Calculations on Ca4Te3Se (Pm-3m) with PET-OMat-S (machine-learned potential) yield a G<sub>Hill</sub> of 24.64 GPa, an isotropic Young's modulus in the Voigt–Reuss–Hill (VRH) scheme of 60.43 GPa, a highest zone-center phonon frequency of the computed cell of 178.3 1/cm, a mixing energy relative to CaSe and CaTe in the Fm-3m structure of 30.25 meV atom⁻¹, a VRH Poisson's ratio of 0.226 and a polycrystalline longitudinal sound velocity of 4.110 km/s.
Calculations on Al3GaP4 (P-43m) with PBE yield a ρ of 2.728 g/cm^3, a nearest-neighbor distance averaged over all atoms of 2.384 Å, a lattice parameter along the a axis of 5.508 Å, an average nearest-neighbor distance around Al (CN = 4) of 2.383 Å and an average nearest-neighbor distance around Ga (CN = 4) of 2.391 Å.
With PBE, we obtain for neutral antisite bismuth on the copper sublattice (Bi<sub>Cu</sub>) in BiCu (No. 194) (32-atom supercell) a mean density of states in a window of roughly ±0.4 eV centred on E<sub>F</sub> of 0.449 states/eV per atom.
Calculations on a two-dimensional crystal of WMoS<sub>2</sub>Se<sub>2</sub> (No. 8) (number of layers: 2) with PBE+D3(BJ) (remark: doubtful) yield an IP of 4.72 eV.
With revPBE+D3(BJ), we obtain for Hg<sub>2</sub>ZnTe<sub>3</sub> (No. 44) (remark: doubtful: it includes the strain energy of another functional's geometry) a formation enthalpy of -0.13 eV/atom.
With PBEsol, we obtain for Fe<sub>2</sub>AlB<sub>2</sub>(100) (No. 65) (4.3 Å thin film) a nearest-neighbor distance averaged over all atoms of 1.978 Å, a height difference between the highest and lowest nuclei in the film of 2.944 Å and a shortest interatomic distance d<sub>min</sub> of 1.748 Å.
Calculations on the (010) surface of Ga3AlPAs3 (Cm) (9.9 Å film) with r²SCAN yield an IP of 5.37 eV.
Calculations on neutral antisite gallium on the aluminum sublattice (Ga<sub>Al</sub>) (site 2 of 5) in GaAl<sub>5</sub>N<sub>6</sub> (No. 8) (36-atom supercell) with PBE yield a computed maximum gap around the Fermi energy of 3.935 eV and a computed ε(lowest unoccupied) − ε(highest occupied) of 3.935 eV.
With HSE06, we obtain for a neutral O vacancy (next to 1 O, 2 Si and 1 Sn) in SnGeSi2O8 (Cmmm) (24-atom cell) a computed maximum gap around the Fermi energy of 3.491 eV and a computed ε(lowest unoccupied) − ε(highest occupied) of 3.491 eV.
With PBE+D3(BJ), we obtain for tetragonal silicon disulfide(110) (8.0 Å thin film) a computed energy gap of 2.36 eV.
Calculations on chromium tetraboride(110) (No. 71) (9.7 Å thin film) with PBE (remark: doubtful) yield a mean density of states in a window of roughly ±0.2 eV centred on E<sub>F</sub> of 0.325 states/eV per atom.
Calculations on titanium monosilicide(100) (No. 65) (3.6 Å thin film) with SevenNet-l3i5 (machine-learned potential) yield a surface energy γ of 1.49 J/m².